## (101̄0) surface of fluorinated wurtzite-type ZnO, 11.9 F atoms/nm², reaction Zn(THF)2* + 2 F* → Zn vacancy + ZnF2(THF)2(g) at a top Zn atom (originally bonded to 4 F and 1 O), simulation cell with a 1.34 nm² cross-section parallel to the surface
HSE06-D3(BJ)//r2SCAN+rVV10 results
remark: not checked against measurements; the surface is metastable, as it has a lower form
desorption energy of the etch product: 3.02 eV

## α-AlF3(01-12) at its fivefold site, reaction AlBr2* + F* → Al vacancy + AlFBr2(g) at a top Al atom (originally bonded to 5 F), 1.92 nm² cell
r2SCAN+rVV10 results
remark: not checked against measurements; a state may be metastable
desorption energy of the etch product: 4.51 eV

## β-ZrF₄ (100) facet, reaction ZrH3* + F* → Zr vacancy + ZrH3F(g) at a top Zr atom (originally bonded to 6 F), simulation cell with a 1.54 nm² cross-section parallel to the surface
r2SCAN+rVV10 results
remark: not checked against measurements
desorption energy of the etch product: 3.77 eV

## MgCl₂(101̄4), reaction Mg(NMe2)* + Cl* → Mg vacancy + MgCl(NMe2)(g) at a top Mg atom (originally bonded to 5 Cl), simulation cell with a 1.56 nm² cross-section parallel to the surface
RPBE//r2SCAN+rVV10 results
remark: not checked against measurements
desorption energy of the etch product: 2.20 eV

## GaF3(01-12) at its fivefold site, reaction GaCl3* → Ga vacancy + GaCl3(g) at a top Ga atom (originally bonded to 5 F), 2.01 nm² cell
rev-vdW-DF2//r2SCAN+rVV10 results
remark: not checked against measurements; a state may be metastable
desorption energy of the etch product: 2.06 eV

## fluorinated bixbyite In2O3(111), with 3.4 F per nm², reaction In(NMe2)2* + F* → In vacancy + InF(NMe2)2(g) at a top In atom (originally bonded to 3 O and 3 F), 1.78 nm² cell
ωB97M-V//r2SCAN+rVV10 results
remark: not checked against measurements; a state may be metastable
desorption energy of the etch product: 5.75 eV

## HfF₄(100) plus one HfF₄ unit, reaction Hf(PMe3)* + 4 F* → HfF4(PMe3)(g) at the added Hf atom (originally bonded to 6 F), simulation cell with a 1.52 nm² cross-section parallel to the surface
ωB97M-V//r2SCAN+rVV10 results
remark: not checked against measurements
desorption energy of the etch product: 2.72 eV

## glassy AlOF, reaction AlH3* → Al vacancy + AlH3(g) at a top Al atom (originally bonded to 4 F and 2 O), rebuilt surface, 1.39 nm² simulation cell
r2SCAN+rVV10 results
remark: not checked against measurements; a state may be metastable; one site of one small amorphous model
desorption energy of the etch product: 3.13 eV

## fluorinated m-HfO₂(1̄11) with 18.3 F/nm², reaction Hf(CH3COO)* + 3 F* → Hf vacancy + HfF3(CH3COO)(g) at a top Hf atom (originally bonded to already come out onto the surface, 6.3 Å from its site, and has 6 F), rebuilt surface, 1.31 nm² simulation cell
RPBE//r2SCAN+rVV10 results
remark: not checked against measurements; a state may be metastable; the surface has many rebuilt forms, and lower ones may exist; the surface is metastable, as it has a lower form
desorption energy of the etch product: 0.25 eV

## fluorinated anatase TiO₂(101) (10.3 F nm⁻²), reaction Ti(CH3)2* + 2 F* → Ti vacancy + TiF2(CH3)2(g) at a top Ti atom (originally bonded to 4 O and 2 F), simulation cell with a 1.16 nm² cross-section parallel to the surface
RPBE//r2SCAN+rVV10 results
remark: not checked against measurements; a state may be metastable
desorption energy of the etch product: 0.59 eV

## CoCl2(10-14), reaction Co(NH3)* + 2 Cl* → Co vacancy + CoCl2(NH3)(g) at a top Co atom (originally bonded to 5 Cl), 1.49 nm² cell
RPBE//r2SCAN+rVV10 results
remark: not checked against measurements
desorption energy of the etch product: 0.58 eV

## glassy ZrF₄, reaction Zr(acac)2* + 2 F* → Zr vacancy + ZrF2(acac)2(g) at a top Zr atom (originally bonded to 6 F), simulation cell with a 1.39 nm² cross-section parallel to the surface
RPBE//r2SCAN+rVV10 results
remark: not checked against measurements; a state may be metastable; crowded by its periodic images; one site of one small amorphous model
desorption energy of the etch product: 0.28 eV

## CuI(110), reaction Cu(py)* + I* → Cu vacancy + CuI(py)(g) (py = pyridine) at a top Cu atom (originally bonded to 3 I), simulation cell with a 1.52 nm² cross-section parallel to the surface
rev-vdW-DF2//r2SCAN+rVV10 results
remark: not checked against measurements; includes a rearrangement of the surface; the vacancy's form may be peculiar to r2SCAN+rVV10
desorption energy of the etch product: 2.18 eV

## NiCl2(10-14), reaction Ni(SMe2)2* + 2 Cl* → Ni vacancy + NiCl2(SMe2)2(g) at a top Ni atom (originally bonded to 5 Cl), 1.44 nm² cell
r2SCAN+rVV10 results
remark: not checked against measurements; another spin state is close in energy
desorption energy of the etch product: 2.87 eV

## a-Al₂O₃ surface, no adsorbates, reaction Al(Me2amd)3* + 3 H* (on O) → Al vacancy holding 3 H + Al(Me2amd)3(g) (Me2amd = N,N'-dimethylacetamidinate) at a top Al atom (originally bonded to 3 O), simulation cell with a 1.11 nm² cross-section parallel to the surface
ωB97M-V//r2SCAN+rVV10 results
remark: not checked against measurements; a state may be metastable; crowded by its periodic images; one patch of a glass that a learned potential made
desorption energy of the etch product: 3.34 eV

## LaCl₃(101̄0), reaction La(hfac)* + 2 Cl* → La vacancy + LaCl2(hfac)(g) at a top La atom (originally bonded to 8 Cl), simulation cell with a 1.96 nm² cross-section parallel to the surface
HSE06-D3(BJ)//r2SCAN+rVV10 results
remark: not checked against measurements
desorption energy of the etch product: 4.67 eV